Cs4Mg2Pb2As3P [Fmm2] by HSE06 → computed VBM–CBM gap 0.0 eV